Computed values

r²SCAN+rVV10 run on α-cristobalite SiO₂(101) slab bearing 4.9 single silanols (≡Si-OH) per square nanometer of surface, band of the Mo-O stretch of OH bonded to Mo (mixed with the motion of the slab's own bonds; one mode per cell) at the reacting site after the step O-MoCl3(OH)* + H2O → O-MoCl2(OH)2* + HCl (earlier: MoCl5 binds at O-H and loses Cl as HCl, then H2O replaces the grafted group's Cl with OH, releasing HCl), cell area 1.6 nm² (remark: the product may have lower forms; less sure, as it couples to atoms that were held) finished: share of the named motion in the band = 69 %
r²SCAN+rVV10 run on (0001)-oriented α-Al₂O₃ with a hydroxylated surface (15.3 bridging OH sites/nm²), band of the Al-O stretch of OH bonded to two Al (5 modes per cell) at the reacting site before the step O-H* + O-HfCl3* → (O)2HfCl2* + HCl (earlier: HfCl4 binds at O-H and loses Cl as HCl), cell area 1.4 nm² (remark: less sure, as it couples to atoms that were held) finished: share of the named motion in the band = 73 %